IrAl [Pm-3m], vacancy-mediated Os diffusion, substitutional on the Ir site, paired with V_Ir by PBEsol on r²SCAN geometries (remark: not checked against measurements; an upper bound; activation energies built on it missed their lab check) → migration barrier in all three dimensions 5.66 eV, highest saddle-point energy for solute jumps, relative to the most stable solute–vacancy pair 5.03 eV
α-quartz SiO2 [P3221], C on Si's site next to interstitial F, net spin 1 μB at charge -2 and 0 μB at charge -3 by r2SCAN meta-GGA (remark: it has rearranged away from the named sites; the pair isn't bound at some charges; an unsure charge correction; one vibration describes it poorly; from an extrapolated curve; such values missed their lab check) → Huang-Rhys parameter for charge state -3, from the relaxed geometry of charge state -2 75